Calculated properties

According to r2SCAN on HSE06 geometries, vanadium (V, which isn't a vacancy) on Ti's site in anatase TiO2 in I41/amd (charge 0, spin 1/2, about Cs symmetry, nucleus: Ti with 6 O at 1.90 to 1.99 Å, 3.01 Å from the atom with the most spin, mean of 2 alike) has a net spin within the atom's Voronoi cell of 0.007 electrons. At the LAK on r2SCAN geometries level, an H atom (neighbours Ga at 1.78 Å (which has 4 O), In at 1.85 Å (5 O); nearest O at 2.32 and 2.47 Å) at an O vacancy holding two H (charge 0; as two H on metals; the missing O was bonded to 2 In, 1 Ga and 1 Zn; nearest metals Zn at 1.7 Å, Ga at 2.0 Å, In at 2.8 Å, In at 2.8 Å and In at 3.2 Å) in amorphous In-Ga-Zn oxide (In:Ga:Zn = 3:2:1) (remark: such values missed their lab check, which had only other elements; a learned potential made the glass; includes a lasting rearrangement of the glass) shows a NQCC C_Q for ²H of 0.072 MHz and an electric-field-gradient (EFG) asymmetry η of 0.11. According to HSE06, an O vacancy with added H near the interface of amorphous Al2O3 on amorphous SiO2 (5.2 Å into the amorphous Al2O3 from interface 1) (remark: one site in one model; one charge is only metastable; the glass itself may hold the carrier; includes a wider rearrangement of the stack; its depth differs with its charge; this method missed its lab check) has a (+1/0) charge transition level above the VBM of amorphous Al2O3 of 5.58 eV. According to rev-vdW-DF2, the reaction Ir(EtCp)(chd)* → Ir(cyclo[C(CHCH3)CHCHCHCH])(chd)* + H* on Ir(211) precovered with 7.7 NH per nm² (1.82 nm² cell, chd: 1,3-cyclohexadiene) has a length of the breaking C-H bond in the transition state of 1.45 Å, a ν_imag of the transition state (magnitude, slab frozen) of 779 cm⁻¹, a net QTAIM charge on the adsorbate in the transition state of -0.34 e and a ΔE_ZPE‡ for the forward reaction of -0.17 eV. According to DD-r2SCAN, substitutional Bi on the Ga site (Bi_{Ga}) in beta-Ga2O3 in C2/m (Ga site, CN = 6 (O), d_avg = 2.00 Å, M = 0 μB (q = +2), 1 μB (q = +1)) (remark: such values missed their lab check) has a reorganisation energy λ for q = +2, starting at the q = +1 equilibrium geometry of 1.29 eV, a Huang–Rhys factor S for relaxation in charge state +2 from the geometry of charge state +1 of 25, an effective phonon energy ħΩ in charge state +2, along the +2/+1 configuration coordinate of 46 meV, a reorganisation energy λ for q = +1, starting at the q = +2 equilibrium geometry of 1.35 eV, a Huang–Rhys factor S for relaxation in charge state +1 from the geometry of charge state +2 of 28 and an effective phonon energy ħΩ in charge state +1, along the +2/+1 configuration coordinate of 43 meV. At the r2SCAN+rVV10 level, a gain peak (mostly the antisymmetric C-H stretch of CH2 bonded to two C) in the infrared difference spectrum (after less before, reacting groups only, field normal to the surface, 20 cm-1 line width) of the step O-H* + Si(nPr)Cl3 → O-Si(nPr)Cl2* + HCl on OH-terminated α-Al2O3(0001) with 15.3 bridging OH nm⁻² (simulation cell of 1.4 nm²) (remark: such values missed their lab check in r2SCAN+rVV10; the product may have lower forms) shows a vibrational frequency in the harmonic approximation of 3085 cm⁻¹. At the r2SCAN level, an O atom (bonded to 2 Ga and 1 Zn; 3.99 Å from the defect) at interstitial H (charge -1; as H on metal; nearest metals Zn at 1.6 Å, Zn at 1.6 Å, Ga at 2.7 Å, Ga at 3.0 Å and Ga at 3.4 Å) in Ga-Zn-O in the amorphous phase (Ga:Zn at. ratio 1:1) (remark: not checked against measurements; a learned potential made the glass; usually not the lowest form at this charge; includes a lasting rearrangement of the glass; without the cell's charged background, about 0.2 eV higher per unit of positive charge; with the core hole its sign may differ) shows a ΔEB(O 1s, initial state) with respect to the pristine-film O average of 0.20 eV and a ΔEB(O 1s, initial state) with respect to the same site in the defect-free cell of 0.10 eV. According to LC-ωPBE-D3(BJ)/SMD//B3LYP-D4, the aqueous cleavage of the Si-Br bond of Si(SiH3)3-Br (a cluster model of silicon after a halogen's etch) by HF2⁻ (4 further explicit waters, etchant at 1 mol/L, associative path) (remark: this method missed its lab check; the change with temperature is unreliable; rough, as its top isn't a saddle) has a log10 of the pseudo-first-order Eyring rate constant per bond in s⁻¹ at 80 °C and 1 mol/L etchant of 7.9. At the PBEsol at r2SCAN's lattice level, S on Si's site next to interstitial F in diamond cubic Si in Fd-3m (charge 0, C1 but nearly Cs symmetry, local vibrational mode: the only one, mainly a stretch of Si-F) shows an ω_harm (64-site cell, 1 k-point) of 749 cm⁻¹. According to rev-vdW-DF2, SiH3SiH2SiH2* on Si-terminated tetragonal MoSi2(112) with Br* preadsorbed at 6.5 nm⁻² (A = 1.24 nm²) (remark: the surface itself rearranges; the layer rearranges into a higher form than its reference, and a lower one may exist; the layer has a lower arrangement that the search missed) has a shortest silicon-silicon bond from adsorbate to surface of 2.37 Å, a longest Si-H bond length in the adsorbate of 1.50 Å and a d(Si–Si) in the adsorbate of 2.35 Å. According to r2SCAN, a Si–Ti defect pair (Si_{Hf}–Ti_{Hf}) in ferroelectric orthorhombic HfO2 (most stable geometry for each charge state) (remark: not checked against measurements) has a minimum principal component of the elastic dipole tensor for q = 0 (positive = expansive) of -18.4 eV, an intermediate eigenvalue of the elastic dipole tensor in charge state 0 (positive for lattice expansion) of -11.7 eV and a largest eigenvalue of the defect force-dipole tensor at charge 0 (positive when the defect expands the lattice) of 8.0 eV. According to PBE0-D3(BJ) on a saddle from the learned potential OrbMol-v2, the metathesis reaction Mo(CH2CHCH2)4 + AlH3 → MoH(CH2CHCH2)3 + AlH2(CH2CHCH2) in the gas phase (remark: not checked against measurements; DFT didn't confirm this saddle) has an electronic energy of the transition state for step 2 of 2 on the singlet pathway relative to the separated reactants of -52.5 kJ mol⁻¹. According to HSE06 on r2SCAN geometries, c-ZnS:Ga (F-43m) with Ga_Zn on 6.25% of Zn sites, 1.6×10²¹ cm⁻³ (periodic neutral impurities, r2SCAN lattice of the undoped host, spin-orbit coupling neglected) (remark: not checked against measurements) has a calculated host Eg without dopants of 3.355 eV and a calculated HOMO–LUMO gap of the doped supercell over the sampled k-points of 0.246 eV. At the RPBE//r2SCAN+rVV10 level, the etch step *Y + *OH + HCl(g) → *Y-Cl + H2O(g) (HCl turning OH into H2O; once the site has reacted with 1 HCl) on bare bixbyite Y2O3(111) (1.94 nm² cell) (remark: not checked against measurements) shows a ΔE_ads prior to reaction (< 0 when bound) of -0.05 eV, a reaction energy ΔEr (free reactants → free products) of -0.27 eV, a reaction energy ΔEr (free reactants to adsorbed products, desorption excluded) of -0.41 eV and a desorption energy E_des of the volatile product of 0.15 eV. At the r2SCAN+rVV10 level, Nb_2 cluster on the bare TiSi2(001) surface of the C54 phase (lowest-energy structure found, surface reactions included) (remark: may include a change of the surface itself; it reacts with the surface, and a lower structure may well be missing; the thin slab distorts; the surface is metastable, as it has a lower form) shows a minimum intra-cluster Nb-Nb bond length of 3.13 Å, a minimum distance to surface Si atoms of 2.41 Å, a net atomic charge summed over the cluster, Bader method of 1.16 e, a sum of the Hirshfeld spin moments of the cluster atoms of 0.0 μ_B and a binding energy of the cluster to the surface, relative to the free cluster in the same frozen geometry (positive if bound) of 12.26 eV. According to LDA + Kubo-Greenwood on PBEsol geometries, amorphous solid Ru35W65 (melt-and-quench structure, atoms held fixed) (remark: the same calculation in r2SCAN missed its lab check on glasses; one sample is partly crystalline; a learned potential made the glass) has a residual resistivity of 116 uOhm cm.